Calculated properties

Within G0W0 from r²SCAN, TlSn2Se3 [P-3m1] is found to have a G0W0 band narrowing at the Fermi level (r2SCAN starting point) of -1 %, a G0W0 occupied bandwidth (r2SCAN starting point) of 8.03 eV and a G0W0 quasiparticle weight at the Fermi level (r2SCAN starting point) of 0.701.
In3Se2S2 [R-3m] was studied in G0W0 from r²SCAN, where its G0W0 band narrowing at the Fermi level (r2SCAN starting point) equals -2 %, its G0W0 occupied bandwidth (r2SCAN starting point) equals 7.65 eV and its G0W0 quasiparticle weight at the Fermi level (r2SCAN starting point) equals 0.687.
Within G0W0 from r²SCAN, Hf2Ge [I4/mcm] is found to have a G0W0 band narrowing at the Fermi level (r2SCAN starting point) of 1 %, a G0W0 occupied bandwidth (r2SCAN starting point) of 11.95 eV and a G0W0 quasiparticle weight at the Fermi level (r2SCAN starting point) of 0.714.
Within G0W0 from r²SCAN, Sr2Nb5O9 [P4/mmm] is found to have a G0W0 band narrowing at the Fermi level (r2SCAN starting point) of 0.00 %, a G0W0 occupied bandwidth (r2SCAN starting point) of 9.35 eV and a G0W0 quasiparticle weight at the Fermi level (r2SCAN starting point) of 0.655.
Within G0W0 from r²SCAN, InSbSe4 [P2/m] is found to have a G0W0 band narrowing at the Fermi level (r2SCAN starting point) of -16 %, a G0W0 occupied bandwidth (r2SCAN starting point) of 6.10 eV and a G0W0 quasiparticle weight at the Fermi level (r2SCAN starting point) of 0.682.
Within G0W0 from r²SCAN, Bi4GaTe7 [P-3m1] is found to have a G0W0 band narrowing at the Fermi level (r2SCAN starting point) of -6 %, a G0W0 occupied bandwidth (r2SCAN starting point) of 6.53 eV and a G0W0 quasiparticle weight at the Fermi level (r2SCAN starting point) of 0.737.
Sb2I2F11 [C2] was studied in G0W0 from r²SCAN, where its G0W0 band narrowing at the Fermi level (r2SCAN starting point) equals -8 %, its G0W0 occupied bandwidth (r2SCAN starting point) equals 7.35 eV and its G0W0 quasiparticle weight at the Fermi level (r2SCAN starting point) equals 0.542.
Within G0W0 from r²SCAN, indium(II) sulfide [Fm-3m] is found to have a G0W0 band narrowing at the Fermi level (r2SCAN starting point) of -1 %, a G0W0 occupied bandwidth (r2SCAN starting point) of 7.82 eV and a G0W0 quasiparticle weight at the Fermi level (r2SCAN starting point) of 0.716.